Compound	System	Theory	Remark	Result
CH3C(C)CH2_ads on ruthenium (10-15)	-	r²SCAN+rVV10//rev-vdW-DF2	the same calculation in rev-vdW-DF2 missed its lab check	formation energy referenced to gas-phase CH4 and H2 2.34 eV
atomic H adsorbed on Mo(110) precovered with 4.6 CN per nm²	1.75 nm² cell	rev-vdW-DF2	this method missed its lab check on clean surfaces	formation energy with H2(g) as the reference state -0.52 eV
substitutional N at the O site in low-density amorphous InGaZnO4 (ρ = 5.24 g/cm³)	on a fourfold O site with Zn (1.99, 2.00 Å) and In (2.05, 2.16 Å) neighbors in the pristine host, Fermi energy at the conduction band edge, with respect to ½N2 and ½O2	hybrid DFT (HSE06)	a learned potential made the glass; not checked against measurements, and a related check on crystals missed; a single hole may be bound too weakly; one site in one model	E_form, charge state 0 4.86 eV